{"formula": "NbAgRb2S4", "sg": "Fddd", "case": "Nb-site vacancy", "xc": "hybrid DFT (HSE06)", "remark": "further charges may be stable", "E(+1/−1) - E_VBM [eV]": 1.88, "E_CBM - E(+1/−1) [eV]": 1.25}